Within r2SCAN+rVV10, the reaction Ti-O + NH3 → Ti-NH2 + H-O of one molecule with one Ti-O bond in TiSi$_2$O$_6$ (amorphous) (at one 1.82 Å bond picked for a low transition state, with the attacked Ti bonded to 6 O, and the leaving O to 1 Si and 1 Ti at an angle of 140° to the bond, before the molecule comes) (remark: a learned potential made the glass) is found to have a Bader effective charge of the Ti being attacked of 2.30 e and a partial charge (Bader) on the leaving O of -1.37 e.